Simulation summary

Crystal	Symmetry	Theory	Mean atomic volume [A^3/atom]
In2ICl	I-4m2	r2SCAN+rVV10	32.4
ScTeBr	Pmmn, #59	rev-vdW-DF2	30.1
Pb2Y2Ca4CO	P4/mmm, #123	revTPSS	23.3
PaC	P63/mmc, #194	r2SCAN meta-GGA	16.1
In4Cu2Se7	C2, #5	r2SCAN+rVV10	25.9
BiMg2CsSe	Cmcm, #63	r2SCAN+rVV10	33.2
AlZrAs	P4/nmm, #129	r2SCAN meta-GGA	18.9
Au6Pt2Pd19O30	C2/m, #12	r2SCAN meta-GGA	12.9